Calculated properties

IrAsTe (001) surface (P213), 9.2-Å-thick slab by DFT (PBEsol) => surface energy 1.2 J/m2
Zr4Ti3N7 (P-1), neutral vacancy on the zirconium sublattice (VZr) (site 1 of 2), supercell size: 28 atoms by HSE06 hybrid DFT => density of states within about 0.4 eV of the Fermi level 0.237 states/eV per atom